crystal	space group	system	functional	result	measured
rhombohedral UCaO4	-	-	HSE06	calculated lowest direct bandgap 4.22 eV; ρ 7.52 g cm⁻³; ΔE vs. competing phases -69 meV per atom	density 7.45 g/cm³
H2Si2O3	R3m	-	HSE06	calculated band-gap energy 8.09 eV	-
rhombohedral YLa3O6	R-3, no. 148	-	HSE06	calculated band-gap energy 5.39 eV	-
AlZr3Ge2Te3	Pmmn	-	r2SCAN	net magnetic moment μ 0.00 μB/atom	-
orthorhombic GaAu2Sc	Cmcm, no. 63	(0 1 0) surface, slab: large	BEEF-vdW, on RPBE's structures	adsorption energy ΔE_H calculated with the BEEF-vdW functional -0.11 eV; adsorption energy ΔE_S calculated with the BEEF-vdW functional -1.31 eV; BEEF-vdW adsorption energy of H relative to that of S 1.20 eV	-
orthorhombic AuBiO2	Cmcm, no. 63	-	r2SCANh	E_form -0.74 eV/atom	-
V2In2N	R-3m	-	r2SCAN	max. atomic moment 1.09 Bohr magnetons; μ_0M 0.00 T; magnitude of the spin polarisation of the Fermi-level density of states 0.00 %; energy change from FM to the most stable non-FM ordering -83 meV per magnetic atom	-
tetragonal CdBiO2Br	P4mm, no. 99	(1 0 3) surface	r2SCAN+rVV10	E_surf 0.57 J/m²	-